Simulation summary

| crystal | space group | functional | result |
|---|---|---|---|
| Ba2Ca(BO3)2 | R-3m | r2SCAN, of the electrons alone, at long wavelengths | refractive index 1.801; birefringence 0.128 |
| tetragonal BiHgLi6 | P4/mmm | r2SCAN+rVV10 | share of sunlight that a flat surface absorbs 45 %; plasmonic quality −ε1/ε2 at 555 nm 0.00; reflectance at 555 nm 30 %; transmittance of daylight through a film 10 nm thick 50 %; contrast of the reflectance between polarisations at 555 nm 10 points; ratio of the second-greatest to the greatest of the three principal plasma energies 1 |